Calculated properties

| crystal | case | method | remark | result |
|---|---|---|---|---|
| amorphous SiO2 surface with an OH density of 4.1 nm⁻² | reaction [CO2]H* + RuO4 → [CO2]ORuO2(OH)* at a full inhibitor layer of HCOOH (bound by HCOOH + OH* → CHO2* + H2O; 4.1 per nm²), less one molecule per cell,, 1.45 nm² cell, gas at 10 Pa | transition-state theory on optB88-vdW//r²SCAN+rVV10 | not checked against measurements; one patch of a glass that a learned potential made; the reference layer relaxed to a lower form; the slab has a lower form; with estimated vibrations | activation energy for reaction out of the adsorbed state from the Arrhenius equation at 250 °C 0.74 eV; log k (base 10, k in s⁻¹) for the surface reaction from the adsorbed state at 250 °C 4.6; log10 of the back-reaction rate constant in s⁻¹ at 250 °C -2.7; log10 of the reactive sticking coefficient at 250 °C -4.6 |
| bare (110) face of tungsten | reaction MoCl5 → MoCl4* + Cl* at a full inhibitor layer of butyl(dimethylamino)dimethylsilane (bound by SiMe2(nBu)(NMe2) → SiC8H20N* + ½ H2; 2.0 per nm²), less one molecule per cell,, 1.48 nm² cell, gas at 10 Pa | transition-state theory on optB88-vdW//r²SCAN+rVV10 | not checked against measurements; from a constrained structure, not a true saddle; its electronic state is in doubt; with estimated vibrations | activation energy for reaction out of the adsorbed state from the Arrhenius equation at 400 °C 0.47 eV; log k (base 10, k in s⁻¹) for the surface reaction from the adsorbed state at 400 °C 9.7; log10 of the forward rate per site in s⁻¹ at 400 °C, ignoring the reverse reaction 4.1 |
| amorphous Si3N4 with 4.3 NH2 and 4.3 NH per 100 Å² of surface | reaction RuCpEt(CO)2 → RuC9H10O2* (in which the surface's Si-N bond parts; RuCpEt(CO)2 = dicarbonyl(cyclopentadienyl)(ethyl)ruthenium) at a full inhibitor layer of acetic acid (bound by AcOH + NH2* → C2H3O2* + NH3; 4.3 per nm²), less one molecule per cell,, 1.16 nm² cell, gas at 10 Pa | transition-state theory on optB88-vdW//r²SCAN+rVV10 | not checked against measurements; its edge-sharing tetrahedra may be unusually reactive; one patch of a glass that a learned potential made; the slab has a lower form; with estimated vibrations | activation energy for reaction out of the adsorbed state from the Arrhenius equation at 250 °C 1.49 eV; log k (base 10, k in s⁻¹) for the surface reaction from the adsorbed state at 250 °C -3.3; log10 of the back-reaction rate constant in s⁻¹ at 250 °C -0.6; log10 of the forward rate per site in s⁻¹ at 250 °C, ignoring the reverse reaction -8.3 |
| amorphous Al2O3 surface with an OH density of 7.2 nm⁻² | reaction [CH3O3S]* + Mo(CO)6 → [CH3O3S]Mo(CO)5* + CO at a full inhibitor layer of methanesulfonic acid (bound by MeSO3H + OH* → CH3SO3* + H2O; 3.6 per nm²), less one molecule per cell,, 1.11 nm² cell, gas at 10 Pa | transition-state theory on rev-vdW-DF2//r²SCAN+rVV10 | not checked against measurements; one patch of a glass that a learned potential made; the slab has a lower form; with estimated vibrations | activation energy for reaction out of the adsorbed state from the Arrhenius equation at 250 °C 1.39 eV; log k (base 10, k in s⁻¹) for the surface reaction from the adsorbed state at 250 °C -0.6; log10 of the back-reaction rate constant in s⁻¹ at 250 °C 8.2; log10 of the reactive sticking coefficient at 250 °C -13.1 |